Q: What does r2SCAN give for an O atom (bonded to 3 In; 2.87 Å from the defect) at an O vacancy (charge 0; the missing O was bonded to 1 In and 2 Zn; nearest metals Zn at 1.7 Å, Zn at 1.7 Å, In at 2.5 Å, Ga at 3.6 Å and Zn at 3.6 Å) in a-InGaZnO$_{4}$ model prepared by cooling at 270 K/ps (remark: such values missed their lab check; a learned potential made the glass)?
A: The ¹⁷O quadrupole coupling constant (C_Q) is 5.37 MHz and the η$_{Q}$ is 0.79.